Computed values

* WTcSb (F$\bar{4}$3m): optB86b-vdW volume 19.1 A^3/atom
* ScAgAu (I4mm): phonons alone in r2SCAN, at 300 K electron mean free path λ at 300 K (r2SCAN) 17.4 nm
* ScCuAsI (P$\bar{3}$m1): DD-r2SCANH with spin-orbit coupling computed band-gap energy 1.35 eV
* MgNb$_{2}$O$_{6}$ (R3): r2SCAN meta-GGA calculated density 4.61 g/cc, decomposition energy (negative if stable) 76 meV/atom, E$_{coh}$ 6.43 eV atom⁻¹; vs expt.: MgNb2O6 (columbite, Pbcn): density = 5.04 g/cm³